{"formula": "SnCl(NH2)⁻ formation through loss of neutral NH2 in DEA to gaseous SnCl(NH2)2", "xc": "PBE0-D3(BJ)//ωB97X-D3(BJ)", "remark": "not checked against measurements", "thermochemical threshold Eth(0 K) [eV]": 0.34}
{"formula": "the gas-phase dissociative ionization e⁻ + Mo(NtBu)2(NH2)2 → Mo(NtBu)(NH2)2 + NtBu⁺ (rearranged) + 2 e⁻", "xc": "r2SCAN-D4//ωB97X-D3(BJ)", "remark": "not checked against measurements; a ground state's spin is unsure", "thermochemical threshold Eth(0 K) [eV]": 10.94}
{"formula": "the gas-phase ion-pair formation e⁻ + AlMe(iPr) → AlMe⁺ + iPr⁻ + e⁻", "xc": "PBE0-D3(BJ)//ωB97X-D3(BJ)", "remark": "not checked against measurements", "thermochemical threshold Eth(0 K) [eV]": 9.53}
{"formula": "H-atom loss on electron ionization of gaseous SeH(SiH3) (products: Se(SiH3)⁺ + H + 2 e⁻)", "xc": "r2SCAN-D4//ωB97X-D3(BJ)", "remark": "not checked against measurements", "thermochemical threshold Eth(0 K) [eV]": 12.33}
{"formula": "F atom elimination from TaHF4 upon gas-phase electron capture to leave the TaHF3⁻ anion", "xc": "PBE0-D3(BJ)//ωB97X-D3(BJ)", "remark": "not checked against measurements", "thermochemical threshold Eth(0 K) [eV]": 4.88}
{"formula": "gas-phase DEA reaction CrF4 + e⁻ → CrF3 + F⁻", "xc": "ωB97M-V//ωB97X-D3(BJ)", "remark": "not checked against measurements", "thermochemical threshold Eth(0 K) [eV]": 0.37}
{"formula": "the gas-phase dissociative ionization e⁻ + CoBr(CO)2 → Co(CO)2⁺ + Br + 2 e⁻", "xc": "r2SCAN-D4//ωB97X-D3(BJ)", "remark": "not checked against measurements", "thermochemical threshold Eth(0 K) [eV]": 10.71}
{"formula": "gas-phase ion-pair formation e⁻ + FeCpH → FeCp⁺ + H⁻ + e⁻", "xc": "B2GP-PLYP-D3(BJ)//ωB97X-D3(BJ)", "remark": "not checked against measurements", "thermochemical threshold Eth(0 K) [eV]": 9.21}
{"formula": "gas-phase dissociative electron attachment e⁻ + FeCp(NH2) → Fe(NH2)⁻ + Cp", "xc": "PBE0-D3(BJ)//ωB97X-D3(BJ)", "remark": "not checked against measurements", "thermochemical threshold Eth(0 K) [eV]": 2.69}
{"formula": "dissociative electron ionisation of an isolated CS molecule (products: C, S⁺, 2 e⁻)", "xc": "B2GP-PLYP-D3(BJ)//ωB97X-D3(BJ)", "remark": "not checked against measurements", "thermochemical threshold Eth(0 K) [eV]": 17.43}
{"formula": "gas-phase dissociative attachment (e + Ga(SiH3) → SiH3 + Ga⁻)", "xc": "CCSD(T)//ωB97X-D3(BJ)", "remark": "not checked against measurements; an atom's spin-orbit lowering may be too small", "thermochemical threshold Eth(0 K) [eV]": 1.99}
{"formula": "gas-phase dissociative electron attachment e⁻ + GaH2Me → GaHMe⁻ + H", "xc": "B2GP-PLYP-D3(BJ)//ωB97X-D3(BJ)", "remark": "not checked against measurements", "thermochemical threshold Eth(0 K) [eV]": 2.40}
{"formula": "gas-phase dissociative ionization e⁻ + RuCpH(CO)2 → RuCp(CO)2⁺ + H + 2 e⁻", "xc": "PBE0-D3(BJ)//ωB97X-D3(BJ)", "remark": "not checked against measurements", "thermochemical threshold Eth(0 K) [eV]": 10.00}
{"formula": "gas-phase PH3⁺ formation via e⁻ + BCl3(PH3) → BCl3 + PH3⁺ + 2e⁻", "xc": "PBE0-D3(BJ)//ωB97X-D3(BJ)", "remark": "not checked against measurements", "thermochemical threshold Eth(0 K) [eV]": 10.06}
{"formula": "gas-phase dissociative electron attachment e⁻ + Ru(allyl)I(CO) → Ru(allyl)I⁻ + CO", "xc": "r2SCAN-D4//ωB97X-D3(BJ)", "remark": "not checked against measurements", "thermochemical threshold Eth(0 K) [eV]": 0.61}
{"formula": "the gas-phase dissociative ionization e⁻ + CH2FCH2F → CH2F⁺ + CH2F + 2 e⁻", "case": "parent molecule: 1,2-difluoroethane", "xc": "CCSD(T)//ωB97X-D3(BJ)", "thermochemical threshold Eth(0 K) [eV]": 12.92}
{"formula": "gas-phase dissociative electron attachment e⁻ + toluene → C7H7⁻ (SMILES Cc1[c]cccc1) + H", "xc": "r2SCAN-D4//ωB97X-D3(BJ)", "remark": "not checked against measurements", "thermochemical threshold Eth(0 K) [eV]": 3.68}
{"formula": "gas-phase dissociative electron attachment e⁻ + Ru(OMe)3 → Ru(OMe)2⁻ + OCH3", "xc": "B2GP-PLYP-D3(BJ)//ωB97X-D3(BJ)", "remark": "not checked against measurements", "thermochemical threshold Eth(0 K) [eV]": 1.41}
{"formula": "gas-phase dissociative ionization e⁻ + FeCp(SiH3)(CO) → FeCp(SiH3)⁺ (rearranged) + CO + 2 e⁻", "xc": "ωB97M-V//ωB97X-D3(BJ)", "remark": "not checked against measurements", "thermochemical threshold Eth(0 K) [eV]": 7.99}
{"formula": "I atom elimination from InHI upon gas-phase electron capture to leave the InH⁻ anion", "xc": "ωB97M-V//ωB97X-D3(BJ)", "remark": "not checked against measurements", "thermochemical threshold Eth(0 K) [eV]": 1.28}
{"formula": "electron-induced loss of a singly charged hydrogen cation from gas-phase H2S2 leaving neutral HSS and 2 free electrons", "case": "parent molecule: disulfane", "xc": "ωB97M-V//ωB97X-D3(BJ)", "remark": "not checked against measurements", "thermochemical threshold Eth(0 K) [eV]": 16.56}
{"formula": "the gas-phase ion-pair formation e⁻ + W(CO)3(PH3) → W(CO)2(PH3)⁻ + CO⁺ + e⁻", "xc": "B2GP-PLYP-D3(BJ)//ωB97X-D3(BJ)", "remark": "not checked against measurements", "thermochemical threshold Eth(0 K) [eV]": 14.97}
{"formula": "the gas-phase dissociative ionization e⁻ + AsCl2(OEt) → AsCl2 + OEt⁺ (rearranged) + 2 e⁻", "xc": "r2SCAN-D4//ωB97X-D3(BJ)", "remark": "not checked against measurements", "thermochemical threshold Eth(0 K) [eV]": 9.41}
{"formula": "the gas-phase dissociative ionization e⁻ + InMe(OAc) → In(OAc)⁺ + CH3 + 2 e⁻", "xc": "PBE0-D3(BJ)//ωB97X-D3(BJ)", "remark": "not checked against measurements", "thermochemical threshold Eth(0 K) [eV]": 9.43}